formula, symmetry, case, functional, calculated smallest direct gap [eV]
trigonal Ca2AsI, P3m1, under +2.25% shear between [0001] and [1-100], HSE06@PBE, 2.794
orthorhombic Bi2TeO6, Cmce, "(100) biaxial strain, ε = -2%", r2SCAN50, 5.862